## conversion of surface-bound cyclo[C(CH2)CHCHCHCH] to cyclo[C(CH)CHCHCHCH] by O adatoms, with OH* as co-product, on Rh(211)
rev-vdW-DF2 results
remark: not checked against measurements
ΔE_rxn (species adsorbed separately): 0.20 eV

## surface reaction CCHCHCHCCC_ads → CCCHCHCCC_ads + H_ads on single-crystal Mo(110)
r²SCAN+rVV10//rev-vdW-DF2 results
remark: not checked against measurements
ΔE_rxn (species adsorbed separately): -0.63 eV

## W(110), with half a layer of O in threefold hollows (2×1), reaction Hf(NMe2)4 → Hf(NMe2)3* + NMe2* (dissociative adsorption), 1.13 nm² cell
RPBE//r²SCAN+rVV10 results
remark: not checked against measurements
ΔE_rxn from the separated reactants to the product: 0.95 eV
reaction energy relative to the separated reactants, product at the best site found: 0.25 eV

## As2Se3 in the amorphous state, reaction As-As + H2O → As-OH + H-As of one molecule with one As-As bond, mean over 3 typical bonds
rev-vdW-DF2 on r²SCAN+rVV10 geometries results
remark: the same calculation in r2SCAN+rVV10 missed its lab check on reaction energies; a learned potential made the glass; many such bonds gave no path; at some sites the attacked bond doesn't fully break
reaction energy relative to the gas-phase molecule and the pristine glass (negative = exothermic): 0.86 eV

## the reaction CO2* → CO* + O* on Si-terminated NiSi2(111)
rev-vdW-DF2 results
remark: not checked against measurements
ΔE_rxn (species adsorbed separately): 0.71 eV

## the reaction CHCNH2* → CCNH2* + H* on Co(0001)
optB88-vdW//rev-vdW-DF2 results
remark: not checked against measurements
ΔE_rxn (species adsorbed separately): 0.26 eV

## biaxially strained (+3.0%) clean Si(001)-(2×1), reaction Sb (second layer) + Si (top layer) → Sb (top layer) + Si (second layer) (direct exchange between the top two layers; the two bonded atoms swap places directly, with no adatom or vacancy to help), 2.51 nm² cell
r²SCAN+rVV10 results
remark: not checked against measurements; a bare dimer is flat rather than buckled in some state; its electronic state is in doubt; on this stretched face a flat dimer may be lower
energy of reaction: -1.04 eV

## β-Si3N4(0001) with 6.0 NH2 and 6.0 NH per nm², reaction N-SiH2(NEt2)* + H → N-SiH(NEt2)* + H2 (hydrogen abstraction by a radical; following N-H* + SiH2(NEt2)2 → N-SiH2(NEt2)* + HNEt2; the grafted Si is bonded to one NH of the surface), 1.50 nm² cell
HSE06-D3(BJ)//r²SCAN+rVV10 with a ωB97M-V cluster correction results
remark: not checked against measurements
reaction energy from separated reactants to separated products: -0.49 eV
ΔE (separated reactants → adsorbed products, before desorption): -0.56 eV
desorption energy of the gas-phase product: 0.06 eV

## non-crystalline SiOCN with 11 atom % H (represented by Si40O40N18C10H14), reaction Si-O + H2O → Si-OH + H-O of one molecule with one Si-O bond, at one 1.66 Å bond picked as typical, with the attacked Si bonded to 2 O, 1 N and 1 C, and the leaving O to 2 Si at an angle of 120° to the bond
rev-vdW-DF2 on r²SCAN+rVV10 geometries results
remark: the same calculation in r2SCAN+rVV10 missed its lab check on reaction energies; the glass is a bond-switching model; the attacked bond doesn't fully break
reaction energy relative to the gas-phase molecule and the pristine glass (negative = exothermic): 1.00 eV

## clean CoSi2(111) terminated by a Si-Co-Si trilayer, reaction SiMe3(NMe2) → C5H14NSi* + H* (by C-H scission; SiMe3(NMe2) = (dimethylamino)trimethylsilane), 1.10 nm² cell
optB88-vdW//r²SCAN+rVV10 results
remark: not checked against measurements
reaction energy to the adsorbed products, relative to the separated reactants: -0.85 eV

## reaction Ir(MeCp)(chd)* + O* → Ir(MeCp)* + cyclo[CH(O)CHCH2CH2CHCH]* on Ir(211), chd: 1,3-cyclohexadiene
optB88-vdW//rev-vdW-DF2 results
remark: this method puts whole depositions too far uphill
ΔE_rxn (species adsorbed separately): 0.00 eV

## the reaction IrI* → Ir* + I* on Al/Ir-terminated IrAl(110)
optB88-vdW//rev-vdW-DF2 results
remark: this method puts whole depositions too far uphill
ΔE_rxn (species adsorbed separately): 0.23 eV

## bare TiN(100), reaction MoO2Cl2 → MoO2Cl* + Cl* at a full inhibitor layer of hexanethiol (bound by HexSH → C6H13S* + ½ H2; 5.6 per nm²), 1.78 nm² cell
rev-vdW-DF2//r²SCAN+rVV10 results
remark: not checked against measurements; other bonds change too; the inhibitors move aside, over an unknown barrier
reaction energy to the adsorbed products, relative to the separated reactants: -0.98 eV

## the reaction CH3CH* + O* → CH2CH* + OH* on Ru(0001)
RPBE//rev-vdW-DF2 results
remark: not checked against measurements
ΔE_rxn (species adsorbed separately): 0.56 eV

## α-AlF3(01-12) at its fivefold site, ligand transfer F* + TiCl4 → Cl* + TiFCl3, which hands Cl to a top Al atom (originally bonded to 5 F), 1.92 nm² cell
ωB97M-V//r²SCAN+rVV10 results
remark: not checked against measurements; the ligand ends on another atom
reaction energy from the separated reactants to the separated products: 0.07 eV
product desorption energy: 0.57 eV

## amorphous TiO2 with 4.1 OH/nm², reaction Mo(CO)6 → Mo(CO)5* + CO, 1.46 nm² cell
optB88-vdW//r²SCAN+rVV10 results
remark: not checked against measurements; one patch of a glass that a learned potential made
reaction energy to the adsorbed products, relative to the separated reactants: -0.05 eV
reaction energy from the separated reactants to the separated products: 0.19 eV
desorption energy of the gaseous by-product: 0.25 eV

## Si(100)-(2×1) surface with every surface dimer terminated by one F per atom, etch step (*Si)2(*SiF)Si• + ClF3(g) → (*Si)2(*SiF)SiF + ClF2(g) (the dangling bond taking F from ClF3), 1.18 nm² cell
r²SCAN+rVV10 results
remark: not checked against measurements; a structure isn't fully relaxed; other bonds change too
reaction energy from the separated reactants to the separated products: -3.61 eV
product desorption energy: 2.15 eV

## reaction SiHF3(a) → SiF3(a) + H(a) on IrSi(011), Si termination, b < a < c axis convention
rev-vdW-DF2 results
remark: not checked against measurements
ΔE_rxn (species adsorbed separately): -1.28 eV

## H-precovered GaN(0001), reaction H* + H* → H2(g) (recombinative desorption) at two neighbouring top atoms (Sc-H and Ga-H), H on three top atoms in four, 1.05 nm² cell
r²SCAN+rVV10 results
remark: not checked against measurements
energy change of reaction, final state = separated products: 1.07 eV
E_rxn, adsorbed final state, no desorption: 0.79 eV
desorption energy of the gaseous product: 0.28 eV

## bond-breaking step that turns adsorbed CH3C(CH)CH3 into adsorbed CH3C(C)CH3 plus hydrogen adatom on Al/Co-terminated CoAl(110)
RPBE//rev-vdW-DF2 results
remark: not checked against measurements
ΔE_rxn (species adsorbed separately): -0.67 eV

## AlN(0001) with θ(NH2) = 0.75 and θ(NH3) = 0.25 per top-layer Al atom, reaction N-H* + Ru(cymene)(chd) → N-Ru(chd)(cymene·H)* (Ru(cymene)(chd) = (1,3-cyclohexadiene)(p-cymene)ruthenium), 1.00 nm² cell
r²SCAN+rVV10 results
remark: not checked against measurements; the path runs on past a lower product; the polar slab has an unscreened field
reaction energy to the adsorbed products, relative to the separated reactants: 1.34 eV

## pristine Cu(111), reaction Hf(NMe2)4 → C8H23HfN4* + H* (by C-H scission; Hf(NMe2)4 = tetrakis(dimethylamido)hafnium) at a full inhibitor layer of pivalic acid (bound by tBuCOOH → C5H9O2* + ½ H2; 3.4 per nm²), less one molecule per cell,, 1.48 nm² cell
rev-vdW-DF2//r²SCAN+rVV10 results
remark: not checked against measurements; no path to this product was searched; the inhibitors move aside, over an unknown barrier
reaction energy to the adsorbed products, relative to the separated reactants: -0.52 eV

## Cu2O(100) with 5.6×10¹⁴ cm⁻² bridging OH (copper native oxide model), reaction Hf(NMe2)4 → Hf(NMe2)3* + NMe2* (Hf(NMe2)4 = tetrakis(dimethylamido)hafnium) at a full inhibitor layer of bis(dimethylamino)dimethylsilane (bound by SiMe2(NMe2)2 + H* → SiC4H12N* + C2H7N; 1.4 per nm²), 1.43 nm² cell
HSE06-D3(BJ)//r²SCAN+rVV10 results
remark: not checked against measurements; in the adsorbed product the ligand only bridges to the surface
reaction energy to the adsorbed products, relative to the separated reactants: 1.36 eV

## bond-breaking step that turns adsorbed CHNH into adsorbed HCN plus hydrogen adatom on Al/Sc-terminated Al3Sc(111)
RPBE//rev-vdW-DF2 results
remark: not checked against measurements
ΔE_rxn (species adsorbed separately): 0.35 eV